CaAu2AgZn2 (space group P-3m1) (-1% biaxial strain in the (0001) plane) was studied in r²SCAN+SOC, where its computed bandgap energy equals 0.00 eV. Within r²SCAN+D3(BJ), ordered In0.25Ga0.75TeI (space group P1) is found to have a computed bandgap energy of 1.20 eV.